Task: estimate the r²SCAN result for Mg2Pd3 [#123].
Answer: imaginary part of the dielectric constant due to interband transitions at 3 eV 7.8 and imaginary part of the dielectric constant due to interband transitions at 5 eV 4.5